- lithium tin vanadium oxide (LiSnVO4) (Imma): PBEsol+U+V (each end's U and V by linear response) average open-circuit voltage (OCV) for full lithium removal at the PBEsol+U+V level 4.28 V
- LiVSi2O6 (C2/c): PBEsol+U+V (each end's U and V by linear response) average open-circuit voltage (OCV) for full lithium removal at the PBEsol+U+V level 3.93 V